Simulation summary

* Sn2OI2 (C2/m): HSE06+D3 formation energy -0.82 eV per atom
* CdSr5P2F (#140): r2SCAN meta-GGA formation energy -1.48 eV per atom
* ScAgCs2Cl6 (#225): r²SCAN+rVV10 formation energy -2.17 eV per atom
* ferrielectric InCuP2S6: r2SCAN meta-GGA formation energy -0.45 eV per atom
* Cu2GaAlTe4 (I-4): r²SCAN+rVV10 formation energy -0.36 eV per atom
* LiCuAl2Se4 (Pc): r²SCAN+rVV10 formation energy -0.98 eV per atom
* SnMn8C4 (#87): r2SCAN meta-GGA formation energy -0.04 eV per atom
* HfLu2S5 (#12): r²SCAN+D4 formation energy -2.12 eV per atom
* PaCu3Te4 (#215): r²SCAN+rVV10 formation energy -0.25 eV per atom
* Sr3Ni4 (P-3m1): r²SCAN+rVV10 formation energy -0.02 eV per atom
* BiVZr (#139): r²SCAN+rVV10 formation energy -0.22 eV per atom
* L11 PtCu (R-3m): r2SCAN meta-GGA formation energy -0.19 eV per atom
* Nb2SrO4 (#57), spin-paired calculation: r2SCAN meta-GGA formation energy -2.87 eV per atom
* Ca2MgO3 (P-3m1): r2SCAN meta-GGA formation energy -3.06 eV per atom
* V2PbO7 (#163): r²SCAN+U formation energy -1.93 eV per atom
* TiBi2O5 (#8), spin-paired calculation: r2SCAN meta-GGA formation energy -2.01 eV per atom
* HgMnWO6 (P312): r²SCAN+U formation energy -1.67 eV per atom
* HfRbAsSe (#11): r²SCANh formation energy -1.29 eV per atom
* Cu3Ti3O (#227): r2SCAN meta-GGA formation energy -0.91 eV per atom
* TcNaO4 (#63): r2SCAN meta-GGA formation energy -1.77 eV per atom
* SnIrHo (#189): r2SCAN meta-GGA formation energy -0.94 eV per atom
* Ga2Ni12CoSb (#139): r2SCAN meta-GGA formation energy -0.14 eV per atom
* Pd7SbAs2 (#139): r2SCAN meta-GGA formation energy -0.38 eV per atom
* Zr3CN2 (#139): r2SCAN meta-GGA formation energy -1.67 eV per atom